Simulation summary

| compound | space group | theory | magnetization M [Bohr magnetons per atom] |
|---|---|---|---|
| YNi3Rh2Si3 | Cmcm, orthorhombic | r²SCAN | 0.00 |
| ZrTi2Nb | Fm-3m, cubic | PBE | 0.00 |
| Cr3AlB4 | Pmmm, orthorhombic | PBE | 0.00 |
| SrEu3O4 | Pm-3m, cubic | r²SCAN | 2.62 |
| Ag2HfCl6 | P-31c, trigonal | r2SCAN+rVV10 | 0.00 |
| AcAuUO6 | I-4 | r2SCAN+rVV10 | 0.00 |
| NaFeF4 (sodium tetrafluoroferrate(III)) | Cmmm, orthorhombic | r2SCAN+U | 0.00 |
| thenardite (disodium sulfate) | Fddd, orthorhombic | r²SCAN | 0.00 |
| GdMg3Ag4 | Im-3m, cubic | r²SCAN | 1.01 |
| KMnNO4 | R-3 | r2SCAN+U | 0.00 |
| LiYSe2 | P4/mmm, tetragonal | r²SCAN | 0.00 |
| Fe3Ir3Ga2 | P4/nmm, tetragonal | r²SCAN | 1.24 |